Computed values

When a freestanding 1.19 nm thick membrane with (111) surface orientation, made of zirconium nitride (space group Fm-3m) (9 atomic layers, symmetric Zr termination) is calculated with RPBE on rescaled r2SCAN geometries, the Fermi-level DOS per atom is 0.488 states/(eV atom).
When randomly distributed Al_Rh substitutional defects in rhodium (space group Fm-3m) (concentration of 12.0 per 100 host sites) is calculated with LDA on PBEsol geometries, the Fermi-level DOS per atom is 1.1 states/(eV atom).
When randomly distributed H_N substitutional defects in ditantalum nitride (space group P-3m1) (36% of N sites, equivalent to 12.1 per 100 total lattice sites) is calculated with r2SCAN on PBEsol geometries (remark: a cell changed shape, which a film might not allow), the Fermi-level DOS per atom is 0.38 states/(eV atom).
When atomic site-swapping disorder in ZrAl (space group Cmcm) (S_LRO = 0.75, versus 1 for the ordered crystal and 0 for random site occupancy) is calculated with LDA on PBEsol geometries (remark: a cell changed shape, which a film might not allow), the Fermi-level DOS per atom is 0.75 states/(eV atom) and the E − E_perfect per atom is 0.109 eV atom⁻¹.
We ran LDA on PBEsol geometries on randomly placed Au vacancies in AuAl2 (space group Fm-3m) (5.8 per 100 lattice sites, or 17% of the Au sites) (remark: many defects may have changed form on relaxing) and found that its Fermi-level DOS per atom is 0.31 states/(eV atom).
We ran RPBE on rescaled PBEsol geometries on a freestanding 1.84 nm thick membrane with (100) surface orientation, made of cobalt aluminide (space group Pm-3m) (13 atomic layers, symmetric Al termination) and found that its Fermi-level DOS per atom is 0.391 states/(eV atom).
When randomly placed Al atoms on Mo sites in Mo (space group Im-3m) (3.0 per 100 lattice sites) is calculated with r2SCAN on PBEsol geometries, the Fermi-level DOS per atom is 0.52 states/(eV atom).
We ran PBEsol on rescaled r2SCAN geometries on a freestanding 1.21 nm thick membrane with (110) surface orientation, made of nickel monoaluminide (space group Pm-3m) (6-atomic-layer slab, ordered O adsorption on the top side at a coverage of 8.6 × 10¹⁴ atoms/cm²) and found that its N(EF) per atom of the conductor is 0.373 states/(eV atom).
When a freestanding 1.13 nm thick membrane with (11-20) surface orientation, made of molybdenum phosphide (space group P-6m2) (7 ML thick) is calculated with PBEsol + non-self-consistent spin-orbit coupling on rescaled r2SCAN geometries (remark: functionals differ widely on its moments), the Fermi-level DOS per atom is 0.724 states/(eV atom).
When randomly placed Si atoms on Ru sites in Ru2Si (space group Pnma) (6.2 per 100 lattice sites, or 9% of the Ru sites) is calculated with LDA on PBEsol geometries, the Fermi-level DOS per atom is 0.67 states/(eV atom).
When a free-standing 0.59 nm thick (001) film of NbAs (space group I41md) (4 atomic layers, unlike faces with the top one Nb-terminated, with 8.3 F atoms/nm² adsorbed in an ordered layer on the top face) is calculated with PBEsol on rescaled r2SCAN geometries (remark: functionals differ widely on its moments), the N(EF) per atom of the conductor is 0.700 states/(eV atom).
We ran PBEsol on rescaled r2SCAN geometries on a freestanding 0.61 nm thick membrane with (111) surface orientation, made of cobalt disilicide (space group Fm-3m) (6-atomic-layer slab, Si-terminated on both sides, unrelaxed spacing of 0.77 Å to the subsurface Co layer, ordered O adlayer of 8.2 atoms/nm² on the top surface) and found that its N(EF) per atom of the conductor is 0.603 states/(eV atom).